HSE gives substitutional Al on the Ga site (Al_Ga) in tetragonal LaRh₂GaGe (space group I4mm) (1 in 5) a substitution energy E_sub of -0.2 eV.

r²SCAN+rVV10 predicts that substitutional In on the Ga site (In_Ga) in orthorhombic NiGaAlO₄ (space group Imma) (1 in 4) (remark: not the ground state) has a total magnetic moment per cell of 8 Bohr magnetons and a maximum local spin moment of 1.659 Bohr magnetons.

N12 gives a neutral Ni vacancy defect (v_Ni) (site 1 of 3) in monoclinic PdNi₃N (space group C2/m) (30-atom cell) an average DOS within approximately ±0.4 eV of the Fermi level of 1.150 states/eV per atom.

HSE predicts that substitutional Br on the S site (Br_S) in tetragonal MgZnS₂ (space group P-4m2) (under +1.5% of biaxial strain in the (001) plane, 1 in 16) has a computed energy separation between the highest filled and lowest empty states of 0.000 eV.

HSE gives substitutional Nb on the Ta site (Nb_Ta) in D022 TaPd₃ (space group I4/mmm) (1 in 9) a substitution energy E_sub of 0.3 eV.

WC gives monoclinic Ti₆AsPO (space group Cm) a formation energy from the elements of -1.3 eV/atom.

r²SCAN gives a neutral Sb-on-Ga antisite in In2GaSb3 (space group P21) (24-atom cell, from the pure elements) (remark: doubtful) a defect formation energy of 1.7 eV.

r²SCAN gives monoclinic ZrWMoN₂(010) (space group Cc) (5.2 Å film) an average DOS within approximately ±0.2 eV of the Fermi level of 0.403 states/eV per atom.

HSE gives a neutral Ga vacancy in LaRu2Ga2B (space group P4/mmm) (24-atom cell) an average DOS within approximately ±0.4 eV of the Fermi level of 0.331 states/eV per atom.

HISS+SOC gives tetragonal Co₂NbGe₂ (space group I4/mmm) a cell volume per atom of 13 Å³/atom.

r²SCAN predicts that Cu4Mg2SiGeSe4S4 (space group Amm2) has a conduction-band effective mass of 0.24 m_e.

GGA-PBEsol predicts that a (101) film of Ti3MoCo2 (about 9 Å thick ({310} on the underlying cubic axes), with Ru for the outermost Co) has an average DOS within approximately ±0.2 eV of the Fermi level of 1.070 states/eV per atom, an electron spin polarization in an energy window around EF of 2.60 % and a maximum local spin moment of 0.078 Bohr magnetons.